Calculated properties

Task: estimate the r2SCAN ΔSCF on r2SCAN+rVV10 geometries result for a surface Zr atom (bonded to 6 O, and to S of the adsorbate; 1.1 Å below the adsorbate-free surface's top heavy atom) beside intact adsorbed H2S on pristine monoclinic ZrO₂(1̄11) (areal coverage of 0.75 per square nanometer) (remark: its lab check passed, but had no case like this; at best metastable, as a reacted form is lower; less sure for a transition metal in a compound).
Answer: Zr 3d5/2 core-level shift with respect to the substrate line 0.15 eV, initial-state contribution to the Zr 3d5/2 core-level shift relative to the substrate peak 0.16 eV and Zr 3d5/2 XPS shift due to final-state effects, measured from the substrate's own peak -0.01 eV